First-principles data

At the r²SCAN+rVV10 level, the reaction O-H* + O-TaCl4* → (O)2TaCl3* + HCl (later ligand exchange; following O-H* + TaCl5 → O-TaCl4* + HCl; the grafted Ta is bonded to one O and one OH of the surface) on a-SiO2 with 4.1 OH/nm² (1.45 nm² slab cell) (remark: one patch of a glass that a learned potential made; the saddle may be that of another motion) shows a QTAIM (Bader) charge of the reacting Ta atom at the transition state of 2.82 e and a QTAIM (Bader) charge of the reacting Cl atom at the transition state of -0.43 e.

According to r²SCAN+rVV10, the reaction Hf(NO3)4 → Hf(NO3)3* + NO3* (with one of the surface's OH pulled off it and onto the Hf) on a-Ta2O5 (4.7 OH/nm²) (lateral cell area: 1.27 nm²) (remark: one patch of a glass that a learned potential made; the slab has a lower form) has a partial charge of the reacting Ta atom at the transition state from Bader analysis of 3.04 e and a partial charge of the reacting Hf atom at the transition state from Bader analysis of 2.69 e.

According to r²SCAN+rVV10, the reaction Ta(NMe2)5 → Ta(NMe2)4* + NMe2* (Ta(NMe2)5 = pentakis(dimethylamido)tantalum) at a full inhibitor layer of bis(dimethylamino)dimethylsilane (bound by SiMe2(NMe2)2 → SiC6H17N2* + ½ H2; 1.9 per nm²), less one molecule per cell, on clean ruthenium (0001) surface (lateral cell area: 1.57 nm²) (remark: an unconfirmed saddle; the inhibitors move aside, over an unknown barrier) has a partial charge of the reacting Ta atom at the transition state from Bader analysis of 2.25 e and a partial charge of the reacting N atom at the transition state from Bader analysis of -1.08 e.